Calculated properties

| Compound | Symmetry | Case | Functional | Result |
|---|---|---|---|---|
| Ag₂GaAlTe₄ | I4̄, No. 82 | neutral gallium vacancy (V_{Ga}), Ga-rich | r²SCAN+rVV10 | unrelaxed defect formation energy 3.25 eV |
| Rh₂Al₉ | P2₁/c, No. 14 | neutral aluminum vacancy (V_{Al}), site 2a at 0 0 0, Al-rich | DFT (r2SCAN) | unrelaxed defect formation energy 1.84 eV; change in net magnetisation 0.0 μ_B |